{"compound": "ordered Hf0.5Zr0.5O2", "space_group": "No. 7", "system": "Sc-Y pair (Sc_Hf–Y_Hf), polar o-phase, (001) planes stacked Hf/Zr/Hf/Zr, q = 0", "method": "DFT-r2SCAN", "remark": "such values missed their lab check", "O 1s BE shift vs. defect-free bulk in the initial-state approximation (single atom 3.0 Å from the defect centre, higher-valued of 2 environments at this distance) [eV]": -0.15, "initial-state O 1s core-level binding energy shift relative to the pristine crystal for an atom 3.1 Å from the defect center [eV]": -0.39, "initial-state O 1s core-level binding energy shift relative to the pristine crystal for an atom 3.3 Å from the defect center [eV]": -0.31, "oxygen 1s initial-state core-level shift (CLS) in binding energy with respect to the pristine crystal, for the one atom with the lower value among 2 inequivalent types 3.4 Å from the center of the defect [eV]": -0.32, "O 1s BE shift vs. defect-free bulk in the initial-state approximation (single atom 3.4 Å from the defect centre, higher-valued of 2 environments at this distance) [eV]": -0.06, "initial-state O 1s core-level binding energy shift relative to the pristine crystal for an atom 3.8 Å from the defect center [eV]": 2.81}
{"compound": "α-Al2O3", "system": "Ga-La pair (Ga_Al–La_Al), q = -2", "method": "DFT-r2SCAN", "remark": "such values missed their lab check", "initial-state O 1s core-level binding energy shift relative to the pristine crystal for an atom 3.0 Å from the defect center [eV]": -1.68, "initial-state O 1s core-level binding energy shift relative to the pristine crystal for an atom 3.1 Å from the defect center [eV]": -1.27, "initial-state O 1s core-level binding energy shift relative to the pristine crystal for an atom 3.3 Å from the defect center [eV]": -0.38, "oxygen 1s initial-state core-level shift (CLS) in binding energy with respect to the pristine crystal, for the one atom with the lower value among 2 inequivalent types 3.5 Å from the center of the defect [eV]": -1.50, "O 1s BE shift vs. defect-free bulk in the initial-state approximation (single atom 3.5 Å from the defect centre, higher-valued of 2 environments at this distance) [eV]": -0.99, "initial-state O 1s core-level binding energy shift relative to the pristine crystal for an atom 3.7 Å from the defect center [eV]": -1.13}